DFT results

r2SCAN-D4//ωB97X-D3(BJ) run on an intermediate of the gas-phase oxidative addition RhCl3 + N2H4 → Rh(NH2)2Cl3, singlet, with both the old and the new bonds (remark: not checked against measurements; a ground state's spin is unsure) finished: relative enthalpy ΔH at 298 K (isolated reactants taken as zero) = -193.8 kJ mol⁻¹